{"compound": "reaction SiH3N(CH3)2* → SiH2N(CH3)2* + H* on Si-terminated PtSi(011) (axes b < a < c) precovered with 3.8 PF3 per nm²", "system": "surface cell area 1.58 nm²", "method": "optB88-vdW//rev-vdW-DF2", "remark": "the same calculation in rev-vdW-DF2 missed its lab check on clean surfaces' barriers; counts from the reactant's rearranged layer", "coverage-induced shift of the transition-state energy from its clean-surface value, both relative to the gas phase [eV]": 0.48}
{"compound": "reaction Ir(MeCp)(cod)* → Ir(cod)* + (MeCp)* on Ir(211) precovered with 7.7 O per nm²", "system": "1.82 nm² cell, cod: 1,5-cyclooctadiene", "method": "r²SCAN+rVV10//rev-vdW-DF2", "remark": "the same calculation in rev-vdW-DF2 missed its lab check on clean surfaces' barriers; it binds differently on the clean surface; the top lies below the separated reactants or products", "coverage-induced shift of the transition-state energy from its clean-surface value, both relative to the gas phase [eV]": 1.90}
{"compound": "SiH₂Cl₂(ads) → SiH₂Cl(ads) + Cl(ads) on NbSi₂(101̄2) (Si termination, Si precoverage 13.7 nm⁻²)", "system": "surface cell area 1.53 nm²", "method": "RPBE//rev-vdW-DF2", "remark": "the layer has a lower arrangement that the search missed; it binds differently on the clean surface", "coverage-induced shift of the transition-state energy from its clean-surface value, both relative to the gas phase [eV]": 0.86}
{"compound": "elementary step CH₃CH₂I* → CH₃CHI* + H* on I-covered Ru(0001) with 4.9 preadsorbed I atoms per nm²", "system": "surface cell area 1.02 nm²", "method": "optB88-vdW//rev-vdW-DF2", "remark": "the same calculation in rev-vdW-DF2 missed its lab check on clean surfaces' barriers; the clean surface's value is doubtful", "coverage-induced shift of the transition-state energy from its clean-surface value, both relative to the gas phase [eV]": 1.55}
{"compound": "reaction Ni(CH2CHCH2)(Cp)* → Ni(cyclo[CCHCHCHCH])(CH2CHCH2)* + H* on Si-terminated NiSi2(111) precovered with 15.6 Ni per nm²", "system": "surface cell area 1.15 nm²", "method": "r²SCAN+rVV10//rev-vdW-DF2", "remark": "the same calculation in rev-vdW-DF2 missed its lab check on clean surfaces' barriers; it binds differently on the clean surface", "coverage-induced shift of the transition-state energy from its clean-surface value, both relative to the gas phase [eV]": -0.94}
{"compound": "SiHCl₂–Cl bond-breaking step SiHCl₃* → SiHCl₂* + Cl* on Si-terminated C54-TiSi₂(111) with 10.3 Cl nm⁻² preadsorbed", "system": "surface cell area 1.36 nm²", "method": "RPBE//rev-vdW-DF2", "remark": "the layer has a lower arrangement that the search missed; the surface itself rearranges; counts from the reactant's rearranged layer; the top may be too high, as its layer is in a higher form than the reactant's; may include a further rebuilding of the surface; the clean surface's value is doubtful", "coverage-induced shift of the transition-state energy from its clean-surface value, both relative to the gas phase [eV]": 2.30}
{"compound": "the reaction HCOOH* → HCO* + OH* on Mo(110) precovered with 1.1 PhMe per nm²", "system": "1.75 nm² cell", "method": "rev-vdW-DF2", "remark": "this method missed its lab check on clean surfaces' barriers; the clean surface's cell may differ in width", "coverage-induced shift of the transition-state energy from its clean-surface value, both relative to the gas phase [eV]": 0.08}
{"compound": "the reaction Ni(tmeda)Cl2* → Ni(CH3N(CH2)CH2CH2N(CH3)CH3)Cl2* + H* on Ni/Si-terminated NiSi(111) precovered with 2.6 H per nm²", "system": "1.54 nm² cell, tmeda: tetramethylethylenediamine", "method": "optB88-vdW//rev-vdW-DF2", "remark": "the same calculation in rev-vdW-DF2 missed its lab check on clean surfaces' barriers; only an estimate, as no saddle converged; it binds differently on the clean surface", "coverage-induced shift of the transition-state energy from its clean-surface value, both relative to the gas phase [eV]": 1.05}
{"compound": "WOF₄* + H* → WOF₃* + HF* step on Si-terminated WSi₂(112) (tetragonal phase) at 7.2 nm⁻² H precoverage", "system": "surface cell area 1.24 nm²", "method": "rev-vdW-DF2", "remark": "this method missed its lab check on clean surfaces' barriers; it binds differently on the clean surface", "coverage-induced shift of the transition-state energy from its clean-surface value, both relative to the gas phase [eV]": 0.15}
{"compound": "the reaction Rh(C2H4)2(acac)* + O* → Rh(CH3C(O)CHC(CH2)O)(C2H4)2* + OH* on Rh(211) precovered with 7.9 O per nm²", "system": "1.78 nm² cell, acac: acetylacetonate", "method": "RPBE//rev-vdW-DF2", "remark": "the barrier may be too high, as the path starts above the reactants' lowest state; it binds differently on the clean surface; the clean surface's cell may differ in width", "coverage-induced shift of the transition-state energy from its clean-surface value, both relative to the gas phase [eV]": 3.29}
{"compound": "reaction Sc(Me-amd)Cp2* → ScCp2* + Me-amd* on Al/Sc-terminated Al3Sc(111) precovered with 2.5 CH3CH(CH2)CH3 per nm²", "system": "2.03 nm² cell, Me-amd: N,N'-dimethylacetamidinate", "method": "r²SCAN+rVV10//rev-vdW-DF2", "remark": "the same calculation in rev-vdW-DF2 missed its lab check on clean surfaces' barriers; the barrier may be far too high, as the path may not begin at the reactant's lowest pose; the clean surface's value is doubtful; it binds differently on the clean surface", "coverage-induced shift of the transition-state energy from its clean-surface value, both relative to the gas phase [eV]": 2.03}
{"compound": "the reaction Si2H6* + Cl* → SiH3SiH2* + HCl* on Si-terminated tetragonal MoSi2(112) precovered with 8.1 Cl per nm²", "system": "1.24 nm² cell", "method": "optB88-vdW//rev-vdW-DF2", "remark": "the same calculation in rev-vdW-DF2 missed its lab check on clean surfaces' barriers; the layer has a lower arrangement that the search missed; the barrier may be too high, as the path starts above the reactants' lowest state; the surface itself rearranges; the layer rearranges into a higher form than its reference, and a lower one may exist; may include a further rebuilding of the surface", "coverage-induced shift of the transition-state energy from its clean-surface value, both relative to the gas phase [eV]": 1.86}
{"compound": "reaction Al(N(CH3)2)3* → Al(N(CH3)2)2* + N(CH3)2* on Al-terminated θ-CuAl2(001) precovered with 3.3 (Cp) per nm²", "system": "surface cell area 1.83 nm²", "method": "rev-vdW-DF2", "remark": "this method missed its lab check on clean surfaces' barriers; the surface itself rearranges; the layer rearranges into a higher form than its reference, and a lower one may exist; the search may have missed a lower arrangement of the layer; it binds differently on the clean surface", "coverage-induced shift of the transition-state energy from its clean-surface value, both relative to the gas phase [eV]": 2.53}
{"compound": "reaction Ru(acac)2(CO)2* → Ru(acac)2(CO)* + CO* on Al-terminated RuAl(100) precovered with 14.9 Al per nm²", "system": "1.61 nm² cell, acac: acetylacetonate", "method": "r²SCAN+rVV10//rev-vdW-DF2", "remark": "the same calculation in rev-vdW-DF2 missed its lab check on clean surfaces' barriers; the layer is metastable; the clean surface was searched harder than the layer; it binds differently on the clean surface", "coverage-induced shift of the transition-state energy from its clean-surface value, both relative to the gas phase [eV]": 1.40}
{"compound": "surface reaction SiH₂Cl₂_ad → SiH₂Cl_ad + Cl_ad on Si-terminated Mo₃Si(110) in the presence of 14.8 coadsorbed F per nm²", "system": "surface cell area 1.35 nm²", "method": "rev-vdW-DF2", "remark": "this method missed its lab check on clean surfaces' barriers; the layer has a lower arrangement that the search missed; the surface itself rearranges; counts from the reactant's rearranged layer; the top may be too high, as its layer is in a higher form than the reactant's; may include a further rebuilding of the surface; it binds differently on the clean surface", "coverage-induced shift of the transition-state energy from its clean-surface value, both relative to the gas phase [eV]": 3.27}
{"compound": "elementary step Al(CH₃)₂Cl* → Al(CH₃)Cl* + CH₃* on RhAl(110) (Al/Rh termination) precovered with 7.9 CH₃ per nm²", "system": "surface cell area 1.01 nm²", "method": "RPBE//rev-vdW-DF2", "remark": "it binds differently on the clean surface", "coverage-induced shift of the transition-state energy from its clean-surface value, both relative to the gas phase [eV]": 4.47}
{"compound": "reaction CH2C(CH2)NC* → CH2CCH2* + CN* on Ni-terminated δ-Ni2Si(100) (axes b < a < c) precovered with 8.6 SiCl per nm²", "system": "surface cell area 1.05 nm²", "method": "RPBE//rev-vdW-DF2", "remark": "the layer has a lower arrangement that the search missed; the layer rearranges into a higher form than its reference, and a lower one may exist; it binds differently on the clean surface", "coverage-induced shift of the transition-state energy from its clean-surface value, both relative to the gas phase [eV]": 3.86}
{"compound": "the reaction AlH(CH3)2* → Al(CH3)2* + H* on Al/Co-terminated CoAl(110) precovered with 6.6 Cl per nm²", "system": "0.91 nm² cell", "method": "rev-vdW-DF2", "remark": "this method missed its lab check on clean surfaces' barriers; it binds differently on the clean surface", "coverage-induced shift of the transition-state energy from its clean-surface value, both relative to the gas phase [eV]": 0.74}
{"compound": "Si₃H₈* + Cl* → SiH₃SiH₂SiH₂* + HCl* on Si-terminated TaSi₂(101̄2) with a Cl precoverage of 7.9 per nm²", "system": "surface cell area 1.53 nm²", "method": "rev-vdW-DF2", "remark": "this method missed its lab check on clean surfaces' barriers; the layer has a lower arrangement that the search missed; the barrier may be too high, as the path starts above the reactants' lowest state; the surface itself rearranges; the layer rearranges into a higher form than its reference, and a lower one may exist; may include a further rebuilding of the surface; the clean surface was searched harder than the layer; it binds differently on the clean surface; the clean surface's value is doubtful", "coverage-induced shift of the transition-state energy from its clean-surface value, both relative to the gas phase [eV]": 3.27}
{"compound": "SiHCl₃* dissociation to SiHCl₂* + Cl* on the (111) face of Si-terminated CoSi₂ carrying 0.7 diisopropyl-diazabutadiene per nm²", "system": "1.49 nm² cell, iPr-dad: 1,4-diisopropyl-1,4-diazabutadiene", "method": "rev-vdW-DF2", "remark": "this method missed its lab check on clean surfaces' barriers; the clean surface's cell may differ in width", "coverage-induced shift of the transition-state energy from its clean-surface value, both relative to the gas phase [eV]": -0.47}
{"compound": "reaction RhCl₃* → RhCl₂* + Cl* on Si-terminated MnP-type RhSi(011) (axes b < a < c) precovered with 20.2 Rh per nm²", "system": "surface cell area 1.58 nm²", "method": "rev-vdW-DF2", "remark": "this method missed its lab check on clean surfaces' barriers; the saddle is mainly another motion than the bond's breaking; the clean surface's value is doubtful", "coverage-induced shift of the transition-state energy from its clean-surface value, both relative to the gas phase [eV]": -1.61}